DFT results

When Ti3Pd3Si2P [P-62m] is calculated with r²SCAN, the heat of formation is -0.9 eV atom⁻¹.

When monoclinic CsPb<sub>3</sub>O<sub>6</sub> [Cm, monoclinic] is calculated with r²SCAN, the heat of formation is -1.1 eV atom⁻¹.

We ran r²SCAN on orthorhombic LiAgB<sub>2</sub>S<sub>4</sub> [F222, orthorhombic] and found that its heat of formation is -0.6 eV atom⁻¹.

We ran r²SCAN on cubic ScBe<sub>2</sub> [Fd-3m, cubic] and found that its heat of formation is -0.1 eV atom⁻¹.